- H2S on an a-SiO2 slab with surface densities of 2.1 trimethylsiloxy and 2.1 OH per nm², adsorbed as the whole molecule, 0.69 per square nanometre: HSE06-D3//r²SCAN+rVV10 (remark: not checked against measurements; one small patch, and a learned potential made the glass; the surface is metastable, as it has a lower form) adsorption energy (negative if bound) -0.39 eV
- monoclinic HfO2, Ag at the Hf position (Ag_Hf), total spin moment of 0 μB in the -1 charge state and 1 μB in the -2 charge state: HISS (remark: such values missed their lab check) structural relaxation energy of the q = -1 state from the atomic positions of the q = -2 state 1.34 eV, Huang-Rhys parameter for charge state -1, from the relaxed geometry of charge state -2 39, ħω_eff, charge state q = -1, along the -1/-2 configuration coordinate 30 meV, structural relaxation energy of the q = -2 state from the atomic positions of the q = -1 state 1.41 eV, Huang-Rhys parameter for charge state -2, from the relaxed geometry of charge state -1 46, ħω_eff, charge state q = -2, along the -1/-2 configuration coordinate 26 meV
- a-InGaZnO4 at a low density of 4.75 g/cm³, 24 Zn atoms, quenched sample no. 7, free of defects: r2SCAN meta-GGA (remark: such values missed their lab check; a learned potential made the glass) average magnitude of the ⁶⁷Zn quadrupole coupling constant C_Q over all Zn atoms 27.0 MHz, mean zinc-67 quadrupolar coupling magnitude C_Q for the 3 atoms with 3 oxygen nearest neighbours 51.3 MHz, mean zinc-67 quadrupolar coupling magnitude C_Q for the 21 atoms with 4 oxygen nearest neighbours 23.6 MHz